We ran r2SCAN on YCuTeS (R-3m) and found that its electron band mass is 0.70 m_e.